DFT results

crystal, symmetry, theory, remark, enthalpy of mixing ΔH_mix from the P4/mmm end members CsCaHF2 and CsCaHCl2 [meV per atom]
CsCaHClF, "Pmmm, orthorhombic", vdW-DF-cx, doubtful: the cell and its end members may not have kept one structure, 48.93